DFT results

vacuum-separated Hf0.5Zr0.5O2 (001) slab containing 3 cation layers and constructed from the monoclinic structure (space group P21/c), bare, with alternating planes of hafnium and zirconium / r2SCAN+rVV10 (remark: not checked against measurements; it may have no barrier to the lower form; only metastable) / average bond length in cation layer 1 from the surface with the higher vacuum level 2.062 Å / average bond length in cation layer 2 from the surface with the higher vacuum level 2.124 Å / average bond length in cation layer 3 from the surface with the higher vacuum level 2.060 Å
isolated slab with 4 metal-atom layers built from bulk P42/nmc HfO2 in the (110) orientation, indexed using lattice constants 3.6 × 3.6 × 5.2 Å, uncoated, symmetry-restricted variable-cell relaxation in plane, as-cut area basis / r2SCAN+rVV10 (remark: not checked against measurements; keeps its phase only while its symmetry is held) / average bond length in cation layer 1 from the surface (averaged over both surfaces) 2.062 Å / average bond length in cation layer 2 from the surface (averaged over both surfaces) 2.133 Å
a free-standing (100) film of 6 cation layers cut from polar orthorhombic (Pca21) ZrO2, polar axis c, at +1.5% biaxial strain, bare / r2SCAN+rVV10 (remark: not checked against measurements; it may have no barrier to the lower form; only metastable) / average bond length in cation layer 1 from the surface (averaged over both surfaces) 2.067 Å / average bond length in cation layer 2 from the surface (averaged over both surfaces) 2.128 Å / average bond length in cation layer 3 from the surface (averaged over both surfaces) 2.145 Å